Simulation summary

According to DFT-r2SCAN, LuCuAs2 (lutetium copper arsenide) (No. 129) (after r2SCAN structural relaxation) has a ballistic conductance per unit area across the (001) plane of 0.0849 ×10¹⁵ S/m², a ballistic conductance per unit area across the (100) plane of 0.510 ×10¹⁵ S/m², a ballistic conductance per unit area across the (110) plane of 0.438 ×10¹⁵ S/m², a ballistic conductance per unit area across the (101) plane of 0.476 ×10¹⁵ S/m² and a ballistic conductance per unit area across the (111) plane of 0.423 ×10¹⁵ S/m².